DFT results

## Ag1 Ca1 In1 Mg1 Se4 (I-4)
SCAN results
remark: doubtful: it includes the strain energy of another functional's geometry
mixing enthalpy with respect to I-42m Mg2AgInSe4 and I-42m Ca2AgInSe4: -1.848 meV atom⁻¹